DFT results

With PBEsol+DMFT, we obtain for a (110)-oriented surface of monoclinic YNiF5 (C2/c) (10.1-Å-thick slab) (remark: not the ground state) a largest paramagnetic-state d-shell local moment at long times of 1.935 μB and a largest instantaneous d-electron local moment of 1.952 μB.
With DFT-HSE06, we obtain for tetragonal Mg2Y4MnCrB2 (I4/mmm) a spin polarization around the Fermi energy of -36.25 %, a Hill-averaged shear modulus G_H of 49.78 GPa, a Hill-averaged Young's modulus of 118.3 GPa, a highest zone-center phonon frequency of the computed cell of 591.0 cm-1, a highest spin magnetic moment among all atomic sites of 3.707 μB and a Poisson's ratio ν_H in the Hill approximation of 0.188.
Calculations on a neutral Pt vacancy in Sr6RhPt (P-31c) (32-atom cell, from the pure elements) with PET-OMAD-S (machine-learned potential) yield an E_f of 1.7 eV.
With PET-OMAD-S (machine-learned potential), we obtain for a neutral Ta vacancy (VTa) in tetragonal Ca2TaPt3Si4 (P-4m2) (40-atom supercell, referenced to the pure elements) an E_f of 1.2 eV.
With DFT-r2SCAN, we obtain for tetragonal Ta2MnAu9 (P4/mmm) a spin polarization around the Fermi energy of -4.36 % and a highest spin magnetic moment among all atomic sites of 4.585 μB.
With MS0, we obtain for S substituting for O in BaCu2O4 (I41/a) (1 in 16) (remark: doubtful: it includes the strain energy of another functional's geometry) an energy of substitution of 2.1 eV.
With DFT-HSE06, we obtain for orthorhombic Sc4CP2 (Pbam) (remark: doubtful: it includes the strain energy of another functional's geometry) an E_f of -1.2 eV atom⁻¹.
Calculations on MgYbGa4 (P-6m2) with SevenNet-0 (machine-learned potential) yield a B_0 of 49 GPa.
Calculations on the (10-11) surface of YTi6Sn4 (R-3m) (14.5 Å film) with DFT-r2SCAN yield a density of states within about 0.2 eV of the Fermi energy of 1.112 states/eV per atom.
Calculations on a neutral Rb vacancy (VRb) (7-fold site) in glaserite-type Rb3LuP2O8 (42-atom supercell, referenced to the pure elements) with r2SCAN-L (remark: doubtful: it includes the strain energy of another functional's geometry) yield an E_f of 4.3 eV.
Calculations on Pd substituting for Co (PdCo) (site 2 of 2) in orthorhombic TaMoCo4Pt2 (Amm2) (1 in every 16 substituted) with DFT-r2SCAN yield a density of states within about 0.4 eV of the Fermi energy of 0.569 states/eV per atom, a spin polarization around the Fermi energy of 8.72 %, a total magnetic moment per cell of 15.45 μB and a highest spin magnetic moment among all atomic sites of 1.460 μB.
Measurements on undoped PbO2 (β, P42/mnm) find an optical gap of 1.7 eV. With DFT-HSE06, we obtain for Mg substituting for Pb (MgPb) in α-lead(IV) oxide (with 12.5% magnesium) (remark: doubtful: the moment doesn't fit the electron count, so bands are partly filled on this k-mesh) a calculated maximum gap around the Fermi energy of 0.417 eV, a calculated energy gap between occupied and unoccupied states of 0.000 eV, a total magnetic moment per cell of 2.25 μB and a highest spin magnetic moment among all atomic sites of 0.458 μB.
Calculations on cubic CuTeSe (P2_13) with optPBE-vdW yield an E_f of 0.0 eV atom⁻¹.
Calculations on Bi substituting for Ge (BiGe) (site 1 of 5) in triclinic Sn4Si4C3Ge5 (P1) (1 in every 10 substituted) with DFT-PBEsol yield a length of lattice vector a of 3.820 angstrom, a b-axis length of 8.647 angstrom, a cell parameter along the c axis of 10.15 angstrom, an average distance from the dopant site to its 4 nearest neighbors of 2.748 angstrom and a change in cell volume per atom of 2.338 %.
With vdW-DF3-opt1, we obtain for a (11-20)-oriented surface of hexagonal Rh2Sn3 (P6_3/mmc) (8.3-Å-thick slab) (remark: doubtful: it includes the strain energy of another functional's geometry) a surface energy of 1.3 J m-2.
With DFT-r2SCAN, we obtain for a neutral C vacancy (VC) in tetragonal ScMnFe2C (P4/mmm) (40-atom supercell, referenced to the pure elements) (remark: doubtful: it includes the strain energy of another functional's geometry) an E_f of 1.0 eV.
Calculations on Ga substituting for Pt (GaPt) in hexagonal BaPtCu (P-6m2) (1 in every 8 substituted) with DFT-PBEsol yield a density of states within about 0.4 eV of the Fermi energy of 0.464 states/eV per atom.
With DFT-r2SCAN, we obtain for a (010)-oriented surface of monoclinic Ag2CdGeSe3Te (Cm) (12.6-Å-thick slab) an electron affinity (EA) of 4.7 eV.
Calculations on a (001)-oriented surface of orthorhombic HfPdAu2 (Pmmn) (20.0-Å-thick slab) with DFT (LDA) (remark: doubtful: it includes the strain energy of another functional's geometry) yield a surface energy of 1.8 J m-2.
With DFT-r2SCAN, we obtain for a neutral H interstitial in Si9C (I-4) (30-atom cell, Si-rich) an E_f of 1.7 eV.
Calculations on Mn substituting for Co (MnCo) (next to 6 Ge and 3 Hf) in hexagonal HfCoGe (P-62c) (1 in every 12 substituted) with DFT-r2SCAN (remark: doubtful: the cell isn't fully relaxed) yield a density of states within about 0.4 eV of the Fermi energy of 0.307 states/eV per atom, a spin polarization around the Fermi energy of -4.70 %, a total magnetic moment per cell of 2.797 μB and a highest spin magnetic moment among all atomic sites of 1.614 μB.
With DFT-PBEsol, we obtain for a (010)-oriented surface of monoclinic Cd2OS (Cm) (3.9-Å-thick slab) an electron affinity (EA) of 4.2 eV.
With HISS, we obtain for a (10-10)-oriented surface of hexagonal ScCu3Ga2 (P6_3/mmc) (7.2-Å-thick slab) a density of states within about 0.2 eV of the Fermi energy of 0.368 states/eV per atom.
Calculations on a (010)-oriented surface of monoclinic Rb2Se5 (C2/m) (12.7-Å-thick slab) with HSE12 yield a calculated lowest direct bandgap of 1.880 eV.
Calculations on TaCu4Zn5 (P4/mmm) with BEEF-vdW yield a density of states within about 0.4 eV of the Fermi energy of 0.297 states/eV per atom.
With r2SCAN+SOC, we obtain for Ga substituting for Sb (GaSb) (8-fold site) in hexagonal La3TiSb5 (P6_3/mcm) (1 in every 20 substituted) (remark: doubtful: it includes the strain energy of another functional's geometry) an energy of substitution of 1.4 eV.
With DFT-r2SCAN, we obtain for a (010)-oriented surface of monoclinic MgSbSe2Br (C2/m) (7.9-Å-thick slab) an IP of 6.0 eV.
With PET-OMat-S (machine-learned potential), we obtain for tetragonal BaSr3CaZn (I4/mmm) a Hill-averaged shear modulus G_H of 8.57 GPa, a Hill-averaged Young's modulus of 21.28 GPa, a highest zone-center phonon frequency of the computed cell of 126.3 cm-1, an energy relative to the composition-weighted average of Ba4CaZn and Sr4CaZn in their P4/mmm forms of -1.967 meV atom⁻¹, a Poisson's ratio ν_H in the Hill approximation of 0.242 and an isotropic aggregate V_P of 2.862 km s⁻¹.
With r2SCAN+rVV10, we obtain for Mn substituting for Si in chalcopyrite MgSiAs2 (I-42d) (1 in 8) an energy of substitution of 1.0 eV.
Calculations on rhombohedral HgGa4As4S (R3m) with r2SCAN+rVV10 (remark: doubtful: it includes the strain energy of another functional's geometry) yield an E_f of -0.4 eV atom⁻¹.
Calculations on an atomically thin sheet of trigonal SnPt2Se6 (P-31m) (thickness 1 layer) with mBEEF (remark: doubtful: it includes the strain energy of another functional's geometry) yield an E_f of -0.4 eV atom⁻¹.
Calculations on a neutral Au vacancy (VAu) in rhombohedral Au2GeSb (R-3m) (28-atom supercell, referenced to the pure elements) with r2SCAN+rVV10 yield an E_f of 0.5 eV.